Calculated properties

We ran r2SCAN+rVV10 on CuBr-IV and found that its formation energy is -0.30 eV/atom. In the lab, CuBr (F-43m) shows a formation enthalpy of -104.6 kJ/mol, or -0.5421 eV/atom (298 K).
When Ti5GaSb2 (space group I4/mcm, No. 140) is calculated with a learned potential, Reuss's bound at 300 K, on a structure that the potential relaxed and DFT didn't, the MLIP-predicted bulk modulus (Reuss average) at 300 K is 116.6 GPa.